Simulation summary

- Y in place of Hf at the 180° domain wall on (110) in polar orthorhombic (Pca21) HfO2, with the tetragonal pattern reversed and the polar layers in register, charge -1, defect at (0, 0, 0) of the non-polar parent's cell, one defect per 73 Å² of wall, wall moving with oxygen crossing the cation plane: HSE06 on r2SCAN+rVV10 geometries (remark: not checked against measurements; depends on the cell's width; uncorrected for its images' field, which can attract the wall) overall migration barrier of the domain wall past the defect in the easier direction 0.389 eV, maximum cumulative energy rise as the domain wall passes the defect, harder direction 0.438 eV
- Si(Hf) substitutional point defect at the 180° domain wall with (100) wall plane in FE orthorhombic Pca2_1 HfO2, tetragonal mode preserved across the wall, polar layers in registry, charge state 0, defect at (0, 0, 0) in the nonpolar parent cell, one defect per 51 Å² of wall, wall motion with O remaining inside its cation tetrahedron: PBEsol on r2SCAN+rVV10 geometries (remark: not checked against measurements; the fixed cell favours places midway through a step; depends on the cell's width) overall migration barrier of the domain wall past the defect in the easier direction 0.880 eV, maximum cumulative energy rise as the domain wall passes the defect, harder direction 0.887 eV
- interstitial O at the 180° domain wall on (010) in polar orthorhombic (Pca21) Hf0.5Zr0.5O2, wall propagation with O ions staying in their original cation tetrahedra, tetragonal pattern conserved, in-register polar layers, layer-by-layer cation alternation along the c axis, defect in charge state -2 at (0, 0, 0.5) of the nonpolar parent phase's cell, 1 defect per 53 Å² of domain wall: HSE06 on r2SCAN+rVV10 geometries (remark: not checked against measurements; the defect partly reverses its neighbours; the defect changes its form as the wall passes; a layer can be half reversed, so the wall's places are only nominal; the extra O can hold its layer partly reversed; the wall slides freely from some places; uncorrected for its images' field, which can attract the wall) overall migration barrier of the domain wall past the defect in the easier direction 0.478 eV, maximum cumulative energy rise as the domain wall passes the defect, harder direction 0.538 eV